First-principles data

[LAK on r2SCAN geometries] amorphous InGaZnO4, O atom (bonded to 2 In, 1 Ga and 1 Zn; 2.90 Å from the defect) at an O vacancy (charge +2; the missing O was bonded to 2 Ga and 1 Zn; nearest metals Zn at 1.9 Å, Ga at 2.1 Å, Ga at 2.7 Å, In at 3.6 Å and Ga at 3.8 Å) (remark: such values missed their lab check; a learned potential made the glass; includes a lasting rearrangement of the glass): quadrupole coupling C_Q of ¹⁷O = 3.05 MHz
[DFT (r2SCAN)] a-InGaZnO (In:Ga:Zn = 4:2:3), O atom (bonded to 3 In; 2.50 Å from the defect) at an O vacancy holding one H (charge -1; as H on metal; the missing O was bonded to 1 In, 1 Ga and 1 Zn; nearest metals Ga at 1.4 Å, In at 1.8 Å, Zn at 2.2 Å, In at 3.2 Å and Zn at 3.3 Å) (remark: such values missed their lab check; a learned potential made the glass; it may ionize in a larger cell; metals trap two of the electrons, and in HSE06 such forms are almost never as stable as charge +1): quadrupole coupling C_Q of ¹⁷O = 6.29 MHz, field-gradient asymmetry η = 0.56
[DFT (r2SCAN)] amorphous In-Ga oxide (In:Ga = 1:1), O atom (bonded to 1 In and 2 Ga; 3.88 Å from the defect) at interstitial H (charge +1; as a hydroxyl; nearest metals Ga at 2.4 Å, In at 2.7 Å, Ga at 2.8 Å, In at 2.9 Å and In at 3.1 Å) (remark: such values missed their lab check; a learned potential made the glass; includes a lasting rearrangement of the glass): quadrupole coupling C_Q of ¹⁷O = 6.18 MHz, field-gradient asymmetry η = 0.61
[DFT (r2SCAN)] amorphous oxide of In and Zn in the atomic ratio 1:1, O atom (bonded to 2 In and 2 Zn at 2.04 to 2.25 Å), defect-free, quenched sample 2 (remark: such values missed their lab check; a learned potential made the glass): quadrupole coupling C_Q of ¹⁷O = -2.81 MHz, field-gradient asymmetry η = 0.12
[DFT (r2SCAN)] amorphous In-Ga-Zn oxide (In:Ga:Zn = 1:3:6), O atom (bonded to 1 Ga and 3 Zn; 3.02 Å from the defect) at an O vacancy holding one H (charge -1; as H on metal; the missing O was bonded to 1 In and 2 Zn; nearest metals Zn at 1.8 Å, In at 2.1 Å, Zn at 2.8 Å, Zn at 2.8 Å and Zn at 3.0 Å) (remark: such values missed their lab check; a learned potential made the glass; it may ionize in a larger cell; metals trap two of the electrons, and in HSE06 such forms are almost never as stable as charge +1): quadrupole coupling C_Q of ¹⁷O = 0.81 MHz, field-gradient asymmetry η = 0.27
[DFT (r2SCAN)] a-InGaZnO (In:Ga:Zn = 1:3:2), O atom (bonded to 2 Ga and 1 Zn; 2.53 Å from the defect) at an O vacancy holding one H (charge -1; as H on metal; the missing O was bonded to 3 Ga; nearest metals Ga at 1.6 Å, Ga at 1.8 Å, Ga at 2.1 Å, Ga at 3.4 Å and Ga at 3.6 Å) (remark: such values missed their lab check; a learned potential made the glass; metals trap two of the electrons, and in HSE06 such forms are almost never as stable as charge +1): quadrupole coupling C_Q of ¹⁷O = 6.22 MHz, field-gradient asymmetry η = 0.41
[LAK on r2SCAN geometries] a-InGaZnO (In:Ga:Zn = 5:1:3), O atom (bonded to 2 In and 1 Zn at 1.91 to 2.13 Å), defect-free, quenched sample 3 (remark: such values missed their lab check; a learned potential made the glass): quadrupole coupling C_Q of ¹⁷O = 3.05 MHz
[DFT (r2SCAN)] a-InGaZnO (In:Ga:Zn = 2:2:1), O atom (bonded to 2 Ga and 1 Zn at 1.81 to 1.93 Å), defect-free, quenched sample 1 (remark: such values missed their lab check; a learned potential made the glass): quadrupole coupling C_Q of ¹⁷O = 5.76 MHz, field-gradient asymmetry η = 0.59
[r2SCAN with semicore states] amorphous In-Ga-Zn oxide (In:Ga:Zn = 1:1:2), O atom (bonded to 1 Ga and 3 Zn at 1.82 to 2.22 Å), defect-free, quenched sample 4 (remark: such values missed their lab check; a learned potential made the glass): quadrupole coupling C_Q of ¹⁷O = -2.63 MHz
[LAK on r2SCAN geometries] amorphous In-Ga-Zn oxide (In:Ga:Zn = 2:1:1), O atom (bonded to 3 In and 1 Zn; 3.35 Å from the defect) at an O vacancy holding one H (charge +1; as H on metal; the missing O was bonded to 2 In and 1 Ga; nearest metals In at 2.1 Å, In at 2.1 Å, Ga at 2.8 Å, Zn at 3.7 Å and Ga at 3.9 Å) (remark: such values missed their lab check; a learned potential made the glass; includes a lasting rearrangement of the glass; the sign means little, as η is near 1): quadrupole coupling C_Q of ¹⁷O = -1.39 MHz
[DFT (r2SCAN)] a-InGaZnO (In:Ga:Zn = 3:1:1), O atom (bonded to 1 In and 3 Zn; 3.08 Å from the defect) at interstitial H (charge +1; as a hydroxyl; nearest metals Zn at 2.4 Å, Zn at 2.4 Å, In at 2.6 Å, Zn at 2.8 Å and Zn at 2.9 Å) (remark: such values missed their lab check; a learned potential made the glass): quadrupole coupling C_Q of ¹⁷O = 1.97 MHz, field-gradient asymmetry η = 0.22
[HSE06 on r2SCAN geometries] a-InGaZnO (In:Ga:Zn = 3:2:1), O atom (bonded to 2 In, 1 Ga and 1 Zn; 3.76 Å from the defect) at an O vacancy (charge 0; the missing O was bonded to 2 In and 2 Ga; nearest metals In at 2.1 Å, In at 2.1 Å, Ga at 2.1 Å, Ga at 2.4 Å and In at 3.5 Å) (remark: such values missed their lab check; a learned potential made the glass): quadrupole coupling C_Q of ¹⁷O = 2.22 MHz
[LAK on r2SCAN geometries] a-InGaZnO (In:Ga:Zn = 3:1:2), O atom (bonded to 3 In and 1 Zn at 2.09 to 2.36 Å), defect-free, quenched sample 4 (remark: such values missed their lab check; a learned potential made the glass): quadrupole coupling C_Q of ¹⁷O = 3.35 MHz
[LAK on r2SCAN geometries] amorphous oxide of Ga and Zn in the atomic ratio 1:2, O atom (bonded to 3 Zn; to 4 Zn without the defect; 3.97 Å from the defect) at an O vacancy holding one H (charge -1; as H on metal; the missing O was bonded to 1 Ga and 3 Zn; nearest metals Zn at 1.5 Å, Zn at 1.6 Å, Zn at 1.8 Å, Zn at 2.0 Å and Zn at 3.3 Å) (remark: such values missed their lab check; a learned potential made the glass; metals trap two of the electrons, and in HSE06 such forms are almost never as stable as charge +1): quadrupole coupling C_Q of ¹⁷O = 3.98 MHz
[DFT (r2SCAN)] amorphous oxide of In and Zn in the atomic ratio 1:5, O atom (bonded to 1 In and 3 Zn; 3.83 Å from the defect) at interstitial H (charge +1; as a hydroxyl; nearest metals Zn at 2.4 Å, Zn at 2.5 Å, Zn at 2.5 Å, Zn at 2.6 Å and Zn at 2.7 Å) (remark: such values missed their lab check; a learned potential made the glass; includes a lasting rearrangement of the glass): quadrupole coupling C_Q of ¹⁷O = 1.47 MHz, field-gradient asymmetry η = 0.80
[r2SCAN with semicore states] a-InGaZnO (In:Ga:Zn = 1:4:1), O atom (bonded to 3 Ga and 1 Zn at 1.94 to 2.31 Å), defect-free, quenched sample 1 (remark: such values missed their lab check; a learned potential made the glass): quadrupole coupling C_Q of ¹⁷O = 2.88 MHz